DFT results

| Formula | Case | Method | Total spin population on the Ba atoms [electrons] | Total spin population on the Hf atoms [electrons] | Total spin population on the N atoms [electrons] | Total spin population on the O atoms [electrons] |
|---|---|---|---|---|---|---|
| baddeleyite-type HfO₂ | defect pair of substitutional nitrogen on the oxygen site and substitutional barium on the hafnium site (N_O–Ba_Hf), S = 1/2 center of charge +2 and roughly C1 symmetry, on the O site coordinated by 3 Hf at 2.08 Å on average | r²SCAN on HSE06 geometries | 0.00 | 0.03 | 0.60 | 0.36 |